We ran HSE06 with spin-orbit coupling on BaNiSiP2 [I-4m2, tetragonal] and found that its spin–orbit lowering of the HSE06 gap Eg is 0.00 eV.

We ran HSE06 with spin-orbit coupling on TlBiPo2 [P63/mmc, hexagonal] and found that its spin–orbit lowering of the HSE06 gap Eg is 0.42 eV.

We ran HSE06 with spin-orbit coupling on LiBiTe2 [I41/amd] and found that its spin–orbit lowering of the HSE06 gap Eg is 0.62 eV.

We ran HSE06 with spin-orbit coupling on Lu4TaNb3O16 [P2, monoclinic] and found that its spin–orbit lowering of the HSE06 gap Eg is 0.01 eV.

When La2PdPtBi2 [P-4m2, tetragonal] is calculated with HSE06 with spin-orbit coupling, the spin–orbit lowering of the HSE06 gap Eg is 0.27 eV.

When NaAuTe [P63/mmc, hexagonal] is calculated with HSE06 with spin-orbit coupling, the spin–orbit lowering of the HSE06 gap Eg is 0.00 eV.